{"formula": "Al₃CuPd₂La₃", "sg": "No. 189", "xc": "OFR2", "remark": "doubtful: it includes the strain energy of another functional's geometry", "energy of formation [eV/atom]": -0.69}